Computed values

HSE06 on r2SCAN geometries predicts that an H atom (of a hydroxyl; nearest O at 0.966 and 2.39 Å; its O has Zn at 1.96 Å (which has 4 O), In at 2.13 Å (5 O)) at interstitial H (charge +1; as a hydroxyl; nearest metals Zn at 2.5 Å, In at 2.7 Å, Ga at 3.2 Å, Ga at 3.4 Å and Zn at 3.5 Å) in low-density a-InGaZnO4 (ρ = 5.24 g/cm³) (remark: such values missed their lab check, which had only other elements; a learned potential made the glass) has a ²H quadrupolar coupling constant (C_Q) of 0.303 MHz and a η_Q of 0.03.